First-principles data

Compound  Symmetry  Case  Functional  Result
CuAu-I ordered InGaAs2  P-4m2  -  r²SCANh  net magnetic moment μ 0.00 μB per atom
Sr10As2S7  P21/c  -  hybrid DFT (HSE06)  theoretical direct band gap 1.82 eV; theoretical E_gap with SO coupling 1.80 eV
monoclinic Mg10 Mn3 O16  C2/m  -  r²SCAN+U  modulus of rigidity (G) 94 GPa; Young's modulus of elasticity 235 GPa
monoclinic Hf2 S3  C2/m  neutral sulfur-site vacancy, S-rich  DFT (r2SCAN)  defect formation enthalpy ΔHf 4.08 eV
rhombohedral Cd1 Li1 Rh1 Sn1  R-3m  -  r²SCAN+rVV10  cell volume per atom 16.6 Å3/atom
trigonal C1 N13 Si8 Sr1 Y3  P3  -  hybrid DFT (HSE06)  theoretical direct band gap 4.39 eV; theoretical E_gap with SO coupling 4.38 eV
tetragonal Ag1 Al1 Mg2 Te4  I-42m  -  r²SCAN+rVV10  ΔHf -0.71 eV per atom
inverse spinel MgGa2O4  P4122  -  hybrid DFT (HSE06)  theoretical band gap 4.72 eV